DFT results

Formula  Method  ρ [g/cm3]  ΔE vs. competing phases [meV per atom]  Cohesive energy (E_coh) [eV/atom]  D(EF) [per eV per atom]
D019 MoIr3  r²SCAN  19.42  -68  7.11  0.53